Simulation summary

crystal  case  theory  remark  binding energy Eb of the oxygen 1s level with respect to the vacuum level of the surface without adsorbates (calibrated to one measured line) [eV]  binding energy offset of the oxygen 1s photoemission peak from the substrate's own peak [eV]
OH-terminated amorphous HfO₂ (6.7 OH nm⁻²)  surface O atom (bonded to 2 H and Hf; donating an H bond to O; 1.1 Å below the adsorbate-free surface's top heavy atom) beside reacted SiH3Cl (split into SiH3 (on O) and Cl (on Hf)), adsorption density 0.84 nm⁻²  PBEsol ΔSCF on r²SCAN+rVV10 geometries  its lab check passed, but had no case like this; one small patch, and a learned potential made the glass; other products may be lower  537.80  3.29